DFT results

BiInSe₂ (P2₁/m, monoclinic) by r²SCAN+rVV10 → ΔE_f -0.41 eV atom⁻¹
Ag₂SnCl₄ (Fmm2, orthorhombic) by r²SCAN+rVV10 → ΔE_f -0.86 eV atom⁻¹